We ran DFT-LDA on a BaTiO3-based perovskite alloy with 1 Al on the Ti sublattice and 1 F on the O sublattice per 8 formula units (lowest arrangement found, stress-free, space group Cm, pseudocubic axes a ≤ b ≤ c) (remark: not checked against measurements) and found that its lattice constant a is 3.914 Å, its lattice constant b is 3.914 Å, its lattice constant c is 3.984 Å, its volume per formula unit is 61.05 Å³ and its mean bond angle at the anions that join octahedra is 176.0 degrees.